Simulation summary

Compound & Symmetry & Functional & Mean Ni-site bond distance (CN = 10) [Å] \\
\hline
monoclinic Ni3PdGeSi3 & Pm, No. 6 & DFT (LDA) & 2.499 \\
monoclinic intermetallic RhPtNi3Al10 & Pm, No. 6 & DFT-PBEsol & 2.510 \\